First-principles data

| crystal | system | theory | remark | Ti–O distance (attacked atom to leaving atom) [angstrom] | Ti···O separation of the attacked centre and the guest molecule's O [angstrom] | distance between the attacking molecule's oxygen and the transferring hydrogen [angstrom] | distance between the leaving-group oxygen and the transferring hydrogen [angstrom] |
|---|---|---|---|---|---|---|---|
| TiO2 glass | reaction Ti-O + H2O → Ti-OH + H-O of one molecule with one Ti-O bond, post-reaction structure for a 1.77 Å scissile bond chosen as representative, where the attacked titanium had 6 O ligands and the leaving oxygen bound 2 Ti at 155° to the bond | r2SCAN+rVV10 | a learned potential made the glass; other bonds change too; the attacked bond doesn't fully break | 1.99 | 1.89 | 3.38 | 0.98 |